DFT results

According to rev-vdW-DF2//r2SCAN+rVV10, the reaction Ru(tmm)(CO)3 → Ru(tmm)(CO)2* + CO* (Ru(tmm)(CO)3 = tricarbonyl(trimethylenemethane)ruthenium) at a full inhibitor layer of pyrrole (bound by pyrrole → C4H4N* + ½ H2; 3.9 per nm²) on pristine TiN(100) (surface cell area 1.78 nm²) (remark: not checked against measurements; from a constrained structure, not a true saddle; the inhibitors move aside, over an unknown barrier) has a transition-state energy referenced to the reactants at infinite separation of 1.22 eV and a change in transition-state energy on inhibition, inhibited minus uninhibited, most favourable site on each surface of 1.52 eV. According to rev-vdW-DF2//r2SCAN+rVV10, the reaction HfCl4 → HfCl3* + Cl* at a full inhibitor layer of butanethiol (bound by BuSH → C4H9* + S* + ½ H2; 2.7 per nm²) on clean W(110) (surface cell area 1.48 nm²) (remark: not checked against measurements; the inhibitors move aside, over an unknown barrier; the top may be a constrained point on the way into the layer) has a transition-state energy referenced to the reactants at infinite separation of -0.31 eV and a change in transition-state energy on inhibition, inhibited minus uninhibited, most favourable site on each surface of 2.31 eV.